| formula | space group | case | functional | remark | result |
|---|---|---|---|---|---|
| HBr* → Br* + H* step on silicon-terminated C54-TiSi2(111) | - | - | RPBE//rev-vdW-DF2 | not checked against measurements | reaction energy (each species adsorbed separately) -0.99 eV |
| electron-impact cracking of SiOFBr gas to SiOBr⁺ + F + 2e⁻ | - | - | B2GP-PLYP-D3(BJ)//ωB97X-D3(BJ) | not checked against measurements | thermochemical threshold energy at 0 K 15.00 eV |
| slab of Ge(110) whose top-layer atoms are each capped with one H | - | etch step (*Ge)(*GeH)GeF2 + HCl(g) → (*Ge)GeClF2 + *GeH2 (HCl breaking the Ge-Ge chain bond; once the site has reacted with 1 HF), simulation cell of 1.36 nm² | RPBE//r2SCAN+rVV10 | not checked against measurements | adsorption energy before reaction (negative if bound) -0.04 eV; reaction energy (from the separated reactants to the product) 0.93 eV; reaction energy (from the separated reactants to the product, at the best site found) 0.73 eV |
| gallium arsenide | - | arsenic-site oxygen, defects of charge +1 at 1×10²⁰ cm⁻³, 300 K, single-mode relaxation time approximation, no scattering by free electrons or holes | PBEsol (partly with r2SCAN force constants) + T-matrix and Boltzmann transport | the same calculation in r2SCAN missed its lab check on dopants that give free carriers; the defect's scattering is probably a little low | phonon frequency (below which 50% of the heat is carried) 1.3 THz; phonon mean free path (below which 50% of the heat is carried) 92 nm |
| Ni (single atom) / free-standing 1L h-BN with one V_N | - | adatom arriving from the upper side, at its relaxed position, 71-atom periodic layer | r2SCAN+rVV10 | - | highest filled level relative to the vacuum (on the atom's side) -3.69 eV; lowest empty level relative to the vacuum (on the atom's side) -2.51 eV |
| MgO | Fm-3m | - | HSE | - | distance from O to Mg (the 6 nearest Mg) 2.10 Å; stretching force constant between O and Mg (the 6 nearest Mg) 1.3 eV/Å² |
| amorphous SiO2 with 4.1 OH per nm² | - | TiCl4 adsorbed on a full inhibitor layer of bis(dimethylamino)dimethylsilane (bound by SiMe2(NMe2)2 + H* → SiC4H12N* + C2H7N; 2.1 per nm²), 1.45 nm² cell, gas at 10 Pa | transition-state theory on rev-vdW-DF2//r2SCAN+rVV10 | not checked against measurements; one patch of a glass that a learned potential made; the slab has a lower form; with estimated vibrations | log10 of the equilibrium fractional coverage by the intact molecule, ignoring reactions (250 °C) -9.7 |
| ordered In0.125Al0.875N | Cm, #8 | interstitial argon atom, ordered phase of the alloy | HSE | the carriers may be the host's own; a lower state may be missing; this method missed its lab check | highest stable charge 2 e; lowest stable charge 0.00 e |
| Ga2NV3 | P4132, #213 | crystal structure from r2SCAN | HSE06 + Boltzmann transport with a constant relaxation time | the same calculation in r2SCAN missed its lab check on Hall coefficients for a constant mean free path; a lower, magnetic state may exist; the mean Hall coefficient's sign depends on the scattering that is assumed | ordinary weak-field Hall coefficient at 295 K (negative if electron-like) -13.0 ×10⁻¹⁰ m³/C |
| isolated system of one neutral cadmium atom and one neutral thallium atom | - | lowest state found, E_int/V_nn, with V_nn the nuclear repulsion energy | scalar-relativistic r2SCAN | not checked against measurements; lacks spin-orbit coupling, which matters here | screening function (1.2 Å apart) 0.00306; screening function (1.3 Å apart) 0.00217; screening function (1.4 Å apart) 0.00153; screening function (1.5 Å apart) 0.00108; screening function (1.6 Å apart) 0.000761; screening function (1.8 Å apart) 0.000366 |
| a-Ta2O5 with a surface OH coverage of 4.7 per nm² | - | reaction [C2H3O2]H* + Hf(NMe2)4 → [C2H3O2]Hf(NMe2)3* + HNMe2 (Hf(NMe2)4 = tetrakis(dimethylamido)hafnium) at a full inhibitor layer of acetic acid (bound by AcOH + OH* → C2H3O2* + H2O; 3.9 per nm²), less one molecule per cell,, A = 1.27 nm² per cell | rev-vdW-DF2//r2SCAN+rVV10 | not checked against measurements; one patch of a glass that a learned potential made; the slab has a lower form | transition-state energy (relative to the separated reactants) -1.03 eV; activation barrier (from the adsorbed state) 0.20 eV; reaction energy (from the separated reactants to the adsorbed products) -2.56 eV; reaction energy (from the separated reactants to the separated products) -1.92 eV |
| reaction CH3C(CH2)CH2* + O* → tmm* + OH* on Mo(111) | - | tmm: trimethylenemethane | RPBE//rev-vdW-DF2 | - | activation barrier from the separately adsorbed reactants 0.69 eV |
| borosilicate glass with four B to 15 Si (modelled as Si30B8O72) | - | reaction B-O + HF → B-F + H-O of one molecule with one B-O bond, lowest found in a search over such bonds | rev-vdW-DF2 on r2SCAN+rVV10 geometries | barely checked against measurements; the glass is a bond-switching model; probably about 0.2 eV too low, to judge by coupled cluster on molecules | transition-state energy (relative to the free gas and the empty glass) 0.34 eV |
| the gas-phase reaction Sb(OiPr)3 → Sb(OiPr)2 + OiPr | - | - | PBE0-D3(BJ) | - | Sb-O distance to the leaving ligand in the reactant 1.959 Å; total Wiberg-Mayer bond order to the leaving ligand 0.72; relaxed force constant of the bond that breaks 301 N/m; Bader charge on the leaving ligand in the reactant -0.64 e; electronic dissociation energy to unrelaxed fragments 333 kJ/mol |
| electron-impact cracking of CoF(CO) gas to Co(CO)⁺ + F + 2e⁻ | - | - | PBE0-D3(BJ)//ωB97X-D3(BJ) | not checked against measurements | thermochemical threshold energy at 0 K 12.28 eV |
| amorphous Ga-Zn-O with Ga:Zn = 5:1 | - | Ga atom (bonded to 4 O; to 5 O without the defect; 2.37 Å from the defect) at an O vacancy (charge +2; the missing O was bonded to 4 Ga; nearest metals Ga at 1.9 Å, Ga at 2.1 Å, Ga at 2.2 Å, Ga at 2.4 Å and Ga at 3.6 Å) | r²SCAN | such values missed their lab check; a learned potential made the glass | quadrupole coupling C_Q of ⁷¹Ga 10.2 MHz; field-gradient asymmetry η 0.81 |
| amorphous InGaZnO4 (a-InGaZnO4) | - | Ga atom (with a share of the trapped electrons; neighbours O at 1.89, 1.89 and 1.91 Å; nearest metal Zn at 2.40 Å; 2.42 Å from the defect) at an O vacancy holding one H (charge -1; as H on metal; the missing O was bonded to 2 Ga and 2 Zn; nearest metals Zn at 2.0 Å, Ga at 2.0 Å, Zn at 2.0 Å, Ga at 2.4 Å and Zn at 3.3 Å) | r2SCAN ΔSCF | not checked against measurements; a learned potential made the glass; metals trap two of the electrons, and in HSE06 such forms are almost never as stable as charge +1; without the cell's charged background, about 0.2 eV higher per unit of positive charge | core-level Ga 2p binding-energy shift (relative to its element's mean in the defect-free film) -0.56 eV |
| hafnium silicate | I41/amd, #141 | hafnium-site germanium, charge -1, spin 1/2, about C2v symmetry, nucleus: Si with 4 O at 1.62 to 1.63 Å, 3.7 Å from the atom with the most spin, mean of 2 alike | r2SCAN on HSE06 geometries | this charge is never the stable one; the isotropic part lacks core polarization | isotropic ²⁹Si hyperfine coupling a -13.5 MHz; axial ²⁹Si hyperfine coupling b (A∥ = a + 2b) -1.56 MHz |
| H2_ads on cobalt (0001) | - | - | rev-vdW-DF2 | this method missed its lab check | adsorption energy (negative if bound) -0.29 eV |
| (0001)-oriented β-Si3N4 with 6.0 NH2 and 6.0 NH surface species per nm² | - | band of the symmetric N-H stretch of weakly hydrogen-bonded NH2 bonded to Si (2 modes per cell) at the reacting site after the step N-MoF5* + N2H4 → N-MoF4(NHNH2)* + HF (earlier: MoF6 binds at N-H and loses F as HF; one surface proton had also moved), in-plane cell area of 1.5 nm² | rev-vdW-DF2 | such values missed their lab check in r2SCAN+rVV10; the product may have lower forms | harmonic wavenumber (intensity-weighted mean) 3394 cm-1 |
| LaF3(0001) | - | reaction LaCl2* + F* + SiCl4(g) → LaCl3* + SiFCl3(g) at a top La atom (originally bonded to 9 F), surface area of 1.33 nm² per cell | rev-vdW-DF2//r2SCAN+rVV10 | not checked against measurements | reaction energy of the ligand's uptake -0.55 eV |
| N_O in amorphous In-Ga-Zn-O (In:Ga:Zn = 3:2:1) | - | O site, original bond lengths Ga–O 1.91 Å, In–O 2.17 and 2.21 Å, Zn–O 2.24 Å | r²SCAN | a learned potential made the glass; not checked against measurements, and a related check on crystals missed; one site in one model | transition level above valence band (+1/-1) 0.59 eV |
| polar orthorhombic (Pca21) HfO2 with Gd on 6.25% of the cation sites, Sc on 6.25% of the cation sites and compensating vacancies on 3.12% of the O sites | - | stress-free, one quasi-random Hf28Gd2Sc2O62 cell, single domain, axis 1 the long one and 3 along the polarization as counted from fluorite | r²SCAN | not checked against measurements | piezoelectric constant e33 -1.04 C/m²; piezoelectric constant e31 -1.22 C/m²; piezoelectric constant e32 -1.26 C/m²; piezoelectric constant e15 -0.12 C/m²; piezoelectric constant e24 0.57 C/m² |
| the gas-phase dissociative ionization e⁻ + CrO2H(OiPr) → CrO2H + OiPr⁺ (rearranged) + 2 e⁻ | - | - | ωB97M-V//ωB97X-D3(BJ) | not checked against measurements; the double hybrid and the other functionals disagree | thermochemical threshold energy at 0 K 9.08 eV |